{"compound": "SbAt3", "space_group": "R-3", "method": "HSE06+D3(BJ)", "calculated maximum gap around the Fermi energy [eV]": 1.926, "calculated energy of the lowest unoccupied state relative to the highest occupied state [eV]": 1.926}
{"compound": "trigonal KAg3CdC6N6", "space_group": "P312", "method": "PBE0", "calculated maximum gap around the Fermi energy [eV]": 4.715, "calculated energy of the lowest unoccupied state relative to the highest occupied state [eV]": 4.715}
{"compound": "orthorhombic MgHN", "space_group": "Ama2", "method": "DD-r2SCANH", "calculated maximum gap around the Fermi energy [eV]": 5.187, "calculated energy of the lowest unoccupied state relative to the highest occupied state [eV]": 5.187}
{"compound": "tetragonal HfZrO4 (hafnium zirconate)", "space_group": "I4_1md", "method": "DSH", "calculated maximum gap around the Fermi energy [eV]": 6.987, "calculated energy of the lowest unoccupied state relative to the highest occupied state [eV]": 6.987}
{"compound": "monoclinic SnGeSSe3", "space_group": "C2/m", "system": "neutral Se antisite on the Sn site, 24-atom supercell", "method": "r2SCAN+rVV10", "calculated maximum gap around the Fermi energy [eV]": 0.291, "calculated energy of the lowest unoccupied state relative to the highest occupied state [eV]": 0.291}
{"compound": "monoclinic Y3In3Ga2N8", "space_group": "Pm", "system": "neutral Ga-site vacancy (site 1 of 2), 32-atom supercell", "method": "r²SCAN", "calculated maximum gap around the Fermi energy [eV]": 0.543, "calculated energy of the lowest unoccupied state relative to the highest occupied state [eV]": 0.543}
{"compound": "monoclinic Cd3ZnSe3Te", "space_group": "Pm", "system": "Hg incorporated on the Zn sublattice, substitution level 1/4", "method": "MS-PBEl", "calculated maximum gap around the Fermi energy [eV]": 0.796, "calculated energy of the lowest unoccupied state relative to the highest occupied state [eV]": 0.796}
{"compound": "tetragonal Cs2InCl5", "space_group": "P4/mmm", "method": "DD-r2SCANH", "calculated maximum gap around the Fermi energy [eV]": 6.485, "calculated energy of the lowest unoccupied state relative to the highest occupied state [eV]": 6.485}
{"compound": "distorted perovskite strontium hafnium sulfide", "system": "K incorporated on the Sr sublattice, substitution level 1/8", "method": "HSE", "calculated maximum gap around the Fermi energy [eV]": 2.278, "calculated energy of the lowest unoccupied state relative to the highest occupied state [eV]": 0.000}
{"compound": "h-barium titanium oxide", "system": "Sc incorporated on the Ti sublattice (site 1 of 2), substitution level 1/6", "method": "MVS", "remark": "doubtful: the cell's symmetry or starting geometry may have kept it from a lower structure", "calculated maximum gap around the Fermi energy [eV]": 2.508, "calculated energy of the lowest unoccupied state relative to the highest occupied state [eV]": 0.000, "expt.": "undoped BaTiO3 (perovskite, P4mm): band gap = 3.3 eV (approximate)"}
{"compound": "PbBi3Fe3TiO12", "space_group": "P1", "system": "neutral Bi vacancy (site 2 of 3), 40-atom cell", "method": "N12-SX", "remark": "not the ground state", "calculated maximum gap around the Fermi energy [eV]": 1.626, "calculated energy of the lowest unoccupied state relative to the highest occupied state [eV]": 1.626, "total spin moment ms of the cell [μ_B]": 27, "largest local magnetic moment (spin contribution) [μ_B]": 4.015}
{"compound": "orthorhombic GaAl3P3As", "space_group": "Amm2", "method": "GGA-PBEsol", "calculated maximum gap around the Fermi energy [eV]": 1.151, "calculated energy of the lowest unoccupied state relative to the highest occupied state [eV]": 1.151}
{"compound": "HfTe5 (hafnium pentatelluride)", "system": "neutral Te-site vacancy (site 2 of 5) in a sheet, 30-atom supercell", "method": "r²SCAN", "calculated maximum gap around the Fermi energy [eV]": 0.421, "calculated energy of the lowest unoccupied state relative to the highest occupied state [eV]": 0.421}
{"compound": "SrTa2V2O11", "space_group": "Cm", "system": "Re substituting for Ta (site 2 of 2), 1 in 4", "method": "HSE", "calculated maximum gap around the Fermi energy [eV]": 1.775, "calculated energy of the lowest unoccupied state relative to the highest occupied state [eV]": 0.000, "total spin moment ms of the cell [μ_B]": 2, "largest local magnetic moment (spin contribution) [μ_B]": 1.519}
{"compound": "rhombohedral RbPt2Se3", "space_group": "R-3m", "system": "S incorporated on the Se sublattice, substitution level 1/12", "method": "HSE", "calculated maximum gap around the Fermi energy [eV]": 1.714, "calculated energy of the lowest unoccupied state relative to the highest occupied state [eV]": 1.714}
{"compound": "orthorhombic Mg2MnO3", "space_group": "Immm", "system": "Au incorporated on the Mn sublattice, substitution level 1/6", "method": "DD-r2SCANH", "calculated maximum gap around the Fermi energy [eV]": 2.319, "calculated energy of the lowest unoccupied state relative to the highest occupied state [eV]": 2.319, "total spin moment ms of the cell [μ_B]": 4, "largest local magnetic moment (spin contribution) [μ_B]": 4.419}